r2SCAN predicts that a Zn atom (neighbours O at 1.90, 1.94, 2.10 and 2.17 Å; nearest metal Zn at 2.65 Å; 2.21 Å from the defect) at an O vacancy (charge +1; the missing O was bonded to 1 In, 1 Ga and 2 Zn; nearest metals Ga at 1.9 Å, Zn at 2.2 Å, Zn at 2.3 Å, In at 2.5 Å and Zn at 3.3 Å) in amorphous InGaZnO4 (remark: a learned potential made the glass; it may ionize in a larger cell; this form is never the stable one in HSE06) has an integrated s spin density within the atom's PAW sphere of 0.004 electrons, an α minus β p-electron population in the atom's PAW sphere of 0.004 electrons and a l = 2 spin population in the atom's PAW augmentation sphere of 0.009 electrons.